Simulation summary

We ran r²SCAN on Si (Fd-3m) (under equibiaxial tensile strain in the (111) plane, relaxed along the normal) and found that its out-of-plane strain at 0.8% biaxial strain is -0.3 %, its out-of-plane strain at 2% biaxial strain is -0.8 %, its out-of-plane strain at 4% biaxial strain is -1.5 %, its out-of-plane strain at 6% biaxial strain is -2.0 %, its out-of-plane strain at 8% biaxial strain is -2.6 % and its out-of-plane strain at 10% biaxial strain is -3.0 %.